DFT results

Q: What does r²SCAN ΔSCF give for V$_{\mathrm{N}}$–Sc$_{\mathrm{Ga}}$ in α-GaN (charge +1, atom: Ga with 3 N at 1.92 to 1.95 Å, 2.0 Å from the defect) (remark: such values missed their lab check, which had only other elements)?
A: The core-level Ga 2p binding-energy shift (relative to the perfect crystal) is 0.58 eV, the initial-state part of the Ga 2p shift (relative to the perfect crystal) is 0.97 eV and the final-state (screening) part of the Ga 2p shift (relative to the perfect crystal) is -0.39 eV.

Task: estimate the HISS result for a Si dangling bond (backed by three Si, a centre of the Pb family) with added O near the interface of SiO$_2$/Si$_{0.75}$Ge$_{0.25}$(110) interface with the Si$_{0.75}$Ge$_{0.25}$ strained to Si (depth in Si$_{0.75}$Ge$_{0.25}$ = 0.8 Å, relative to interface 2) (remark: one site in one model; the site was built around H, so may be tight; a lower structure may be missing; the passivant also bonds to other atoms; a nearby site is lower; a lower state of another sort isn't counted; not checked against measurements).
Answer: binding energy (positive if bound) relative to a free O atom (charge -1 before and after) 5.24 eV

Q: What does DFT (r2SCAN) give for Ir at the Σ17 (530)[001] symmetric tilt grain boundary in bcc Mo (most stable site, one solute atom per 0.87 nm²)?
A: The shortest Ir-Mo distance from the solute is 2.50 Å, the Bader charge of the Ir solute is -1.39 e and the Voronoi volume of the Ir solute is 16.0 Å³.

Q: What does r²SCAN+rVV10 give for (111)-oriented polar orthorhombic HfO$_2$ (space group Pca2_1) between short-circuited (0001)-oriented ruthenium electrodes (6 cation planes thick, hcp Ru strained to fit the film, abrupt single-domain model, polarization counted from cubic fluorite, with 1/2 O added and 1/2 H added for each outermost cation at its top interface, polarized away from the top interface, planes counted from the interface that the polarization points away from) (remark: not checked against measurements)?
A: The density of states at the Fermi level in cation plane 1 is 0.016 per eV per cation, the density of states at the Fermi level in cation plane 2 is 0.00077 per eV per cation, the density of states at the Fermi level in cation plane 3 is 5.9e-05 per eV per cation, the density of states at the Fermi level in cation plane 4 is 0.00029 per eV per cation, the density of states at the Fermi level in cation plane 5 is 0.0053 per eV per cation and the density of states at the Fermi level in cation plane 6 is 0.12 per eV per cation.

Q: What does r²SCAN + transition-state theory give for hydrogen interstitial (H_i) in a-In-Ga-Zn-O with In:Ga:Zn = 2:1:2 (sample #7, 161 atoms) (remark: a learned potential made the glass; the activation energy is too high, to judge by measurements)?
A: The log10 of the diffusivity's Arrhenius prefactor in cm²/s (charge +1, 100 to 400 °C) is -1.0.

Q: What does transition-state theory on r²SCAN+rVV10 give for the reaction Sb(CH3)3(g) → Sb(CH3)2* + CH3* (dissociative adsorption; Sb(CH3)2 goes to the P atom and CH3 to the In atom) at two bonded surface atoms (bare In and bare P) on clean InP(110) (1.47 nm² cell) (remark: this method missed its lab check on barriers; a higher saddle may lie on the way)?
A: The log10 of the rate of crossing the barrier in s⁻¹ (from the gas at 1 Torr, per free site, 400 °C) is -5.8, the log10 of the rate of crossing the barrier in s⁻¹ (from the gas at 1 Torr, per free site, 550 °C) is -4.6, the log10 of the rate of crossing the barrier in s⁻¹ (from the gas at 1 Torr, per free site, 700 °C) is -3.7, the log10 of the rate constant of crossing the barrier in s⁻¹ (from the adsorbed state, 400 °C) is -2.1, the log10 of the rate constant of crossing the barrier in s⁻¹ (from the adsorbed state, 550 °C) is 0.5 and the log10 of the rate constant of crossing the barrier in s⁻¹ (from the adsorbed state, 700 °C) is 2.3.

Q: What does HISS give for Mg on Si's site next to interstitial H in β-Si3N4 (P63/m) (net spin 1 μB at charge -2 and 0 μB at charge -3) (remark: one charge is never the lowest (negative U); it has rearranged away from the named sites; the pair isn't bound at some charges; one vibration describes it poorly; such values missed their lab check)?
A: The Huang Rhys factor (charge -2, from the geometry of charge -3) is 41, the effective phonon energy (charge -2, along the -2/-3 configuration coordinate) is 54 meV, the Huang Rhys factor (charge -3, from the geometry of charge -2) is 18, the effective phonon energy (charge -3, along the -2/-3 configuration coordinate) is 103 meV and the emission width at 0 K (hole capture at charge -3) is 0.64 eV.

Task: estimate the DFT (r2SCAN) result for CoAl (Pm-3m) (in shear on (110) along [001], other stresses relaxed) (remark: run without spin, though a magnetic state lies lower at the highest stress).
Answer: volume change (at 1.4% shear strain) 0.0 %, volume change (at 3.5% shear strain) 0.1 %, volume change (at 7% shear strain) 0.4 %, volume change (at 10.5% shear strain) 0.9 %, volume change (at 14% shear strain) 1.5 % and volume change (at 17.5% shear strain) 2.3 %